Computed values

| Compound | Space group | Theory | E(VB) − E(VB−1) [eV] |
|---|---|---|---|
| C$_{6}$H$_{9}$IS$_{3}$ | P$\bar{1}$, No. 2 | r²SCAN+rVV10 | 0.00 |
| molybdenum trioxide | P4/nmm, No. 129 | r²SCAN | 0.66 |
| C$_{15}$H$_{14}$N$_{2}$OS | P$\bar{1}$, No. 2 | r²SCAN+rVV10 | 0.06 |
| Tl$_{3}$YI$_{6}$ | C2, No. 5 | r²SCAN+rVV10 | 0.33 |
| C$_{18}$S$_{2}$F$_{10}$ | P$\bar{1}$, No. 2 | r²SCAN+rVV10 | 0.01 |
| ilmenite TiSnO$_{3}$ | - | r²SCAN+rVV10 | 2.44 |
| Bi2Te2O7 | C2/m | r²SCAN | 0.43 |
| K4Pb3O8 | R-3m | r²SCAN | 0.03 |